1. Rb<sub>2</sub>AsCl<sub>5</sub> [I4mm]: r2SCAN+D4 (remark: doubtful) hole mass (harmonic mean over directions) 2.159 m_e
2. Cu2MgSiSe2Te2 [C2]: LDA hole mass (harmonic mean over directions) 0.269 m_e
3. BiTl<sub>3</sub>Se<sub>3</sub> [R3m]: PBEsol hole mass (harmonic mean over directions) 0.275 m_e, shear modulus (Hill average) 8.50 GPa, Young's modulus (Hill average) 22.70 GPa, elastic constant C11 38.51 GPa, elastic constant C12 13.60 GPa
4. Rb2BaSn2Te4 [C2/m]: PBEsol (remark: doubtful) hole mass (harmonic mean over directions) 0.706 m_e
5. Al<sub>2</sub>GaScN<sub>4</sub> [P3m1]: r2SCAN hole mass (harmonic mean over directions) 0.841 m_e
6. CsNa4H5 [C2/m]: LDA hole mass (harmonic mean over directions) 1.230 m_e
7. MgGe<sub>3</sub>S<sub>2</sub>Se<sub>2</sub> [R-3m]: r2SCAN hole mass (harmonic mean over directions) 0.159 m_e
8. SrAg2S2 [P-3m1]: MS1 hole mass (harmonic mean over directions) 0.463 m_e
9. TlKRb<sub>2</sub>Cl<sub>4</sub> [P2/m]: PBEsol (remark: doubtful) hole mass (harmonic mean over directions) 1.727 m_e
10. Y<sub>2</sub>BaS<sub>2</sub>Se<sub>2</sub> [Cccm]: r2SCAN hole mass (harmonic mean over directions) 1.183 m_e
11. YK<sub>2</sub>O<sub>6</sub>Cl [Fm-3m]: SCAN+rVV10 (remark: doubtful) hole mass (harmonic mean over directions) 1.905 m_e
12. Mg2Ga2Se3Te2 [P-3m1]: TASK hole mass (harmonic mean over directions) 0.573 m_e